Calculated properties

We ran GGA-PBEsol on Y$_{2}$PtAg (#225) and found that its bulk modulus B$_{0}$ is 99 GPa.

We ran SevenNet-l3i5 (machine-learned potential) on AgMn$_{2}$GaTe$_{4}$ (#121) and found that its mean atomic volume is 32 Å^3/atom.

When ordered In$_{0.5}$Ga$_{0.25}$Al$_{0.25}$Sb (#38) is calculated with HISS, the m$_{h}$* (harmonic average over directions) is 0.122 m_0 and the mixing enthalpy with respect to Amm2 In$_{3}$AlSb$_{4}$ and Amm2 Ga$_{3}$AlSb$_{4}$ is 7.005 meV atom⁻¹.

We ran HSE06 on HfTiVN3 (P3m1) (+1.6% biaxial strain in the (0001) plane, other dimensions held) and found that its calculated bandgap is 0.0 eV.

When W3Cr (Pm-3n) is calculated with LAK (remark: doubtful), the DOS within ~0.2 eV of E$_{F}$ is 0.327 states/eV per atom.

We ran SevenNet-0 (machine-learned potential) on Hf$_{3}$TaNi$_{2}$ (#42) and found that its enthalpy of formation is -0.3 eV per atom.

When AlSiP (#8) is calculated with AFQMC, the E$_{coh}$ per atom is 4.417 eV per atom.

When KCdP (#187) is calculated with PET-OMAD-S (machine-learned potential), the second-order elastic constant C$_{44}$ is 9.85 GPa, the ν$_{H}$ is 0.259, the aggregate compressional wave velocity V$_{P}$ is 3.853 km/s, the S-wave velocity of the polycrystalline material is 2.197 km/s and the Debye temperature from elastic constants is 240.4 K.

We ran GGA-PBEsol on ordered In$_{0.5}$Ga$_{0.5}$As$_{0.75}$Sb$_{0.25}$ (#156) (2 GPa) and found that its mean atomic volume is 26 Å^3/atom.

We ran vdW-DF3-opt1 on ordered Cs$_{0.5}$Rb$_{0.5}$MgP (#99) and found that its enthalpy of formation is -0.7 eV per atom.

When ordered Mg$_{0.25}$Cd$_{0.5}$Zn$_{0.25}$Se (#160) is calculated with r²SCAN+D3(BJ) (remark: without LO-TO splitting), the highest-frequency Γ mode without LO–TO splitting is 312 1/cm.

When NaInSnF$_{6}$ (#149) is calculated with r²SCAN (remark: doubtful: two programs disagree under PBEsol), the unit cell dimension c is 5.574 Å.